Computed values

Formula & Symmetry & Case & Functional & Remark & Result \\
\hline
ordered W$_{0.5}$Mo$_{0.5}$O$_3$ & R3m & -1.5% biaxial strain in the (0001) plane, other dimensions held & HSE06 & - & electron effective mass 0.74 electron masses \\
GaFe$_3$Mn$_2$S$_8$ & R-3m & - & HISS & doubtful & computed band gap 1.45 eV \\